formula & space group & case & method & electron effective mass [m_0] \\
\hline
Si2C3 & C2/m & +2% uniaxial strain along [100] & PBEsol+D3(BJ) & 0.55 \\